DFT results

* reaction MoH2Cp2* → MoH2(cyclo[CCHCHCHCH])(Cp)* + H* on Mo(110) precovered with 11.4 H per nm², simulation cell of 1.75 nm² in the surface plane: optB88-vdW//rev-vdW-DF2 (remark: the same calculation in rev-vdW-DF2 missed its lab check on clean surfaces' barriers; the barrier may be far too high, as the path may not begin at the reactant's lowest pose) ETS − E(gas-phase reactant) -2.20 eV
* reaction Ru(C6H6)(chd)* → Ru(cyclo[CCHCHCHCHCH])(chd)* + H* on Ru(0001), chd: 1,3-cyclohexadiene: RPBE//rev-vdW-DF2 ETS − E(gas-phase reactant) 0.73 eV
* reaction Ir(EtCp)(chd)* → Ir(cyclo[C(CHCH3)CHCHCHCH])(chd)* + H* on Ir(111) precovered with 7.4 O per nm², 1.61 nm² cell, chd: 1,3-cyclohexadiene: RPBE//rev-vdW-DF2 (remark: the barrier may be too high, as the path starts above the reactants' lowest state; any barrier to entering the layer is left out) ETS − E(gas-phase reactant) 1.86 eV
* Cl-precovered Rh(111) (6.0 × 10¹⁴ Cl cm⁻²): O2* → 2 O*, simulation cell of 1.01 nm² in the surface plane: optB88-vdW//rev-vdW-DF2 (remark: the same calculation in rev-vdW-DF2 missed its lab check on clean surfaces' barriers; any barrier to entering the layer is left out) ETS − E(gas-phase reactant) -1.08 eV